We ran SevenNet-0 (machine-learned potential) on Cu2BiAlOSe3 (space group P1, #1) and found that its atomic volume is 20.6 Å³ per atom.
We ran GGA-PBEsol on Ag2Ga2STe3 (space group C2) (at 1.5 GPa) and found that its atomic volume is 26.6 Å³ per atom.
When CoCN2 (space group P63/mmc, #194) ((0001) plane strained biaxially by -2%) is calculated with r2SCAN+rVV10, the atomic volume is 8.5 Å³ per atom.
We ran DFT-LDA on MgCu2GeTeSe3 (space group Cm, #8) and found that its atomic volume is 23.4 Å³ per atom.
We ran optB88-vdW on Ba2Ag2S2Se (space group C2/m) (-1.5% biaxial strain in the (001) plane) and found that its atomic volume is 28.7 Å³ per atom.
When Mg3Zn2 intermetallic (space group P-3m1, #164) is calculated with SCAN, the atomic volume is 19.5 Å³ per atom.
We ran GGA-PBEsol on mercury lead selenide (HgPbSe2) (space group P-4m2, #115) and found that its atomic volume is 33.8 Å³ per atom.
When calcium mercury iodide (Ca2HgI4) (space group R-3m, #166) is calculated with r2SCAN+rVV10, the atomic volume is 40.4 Å³ per atom.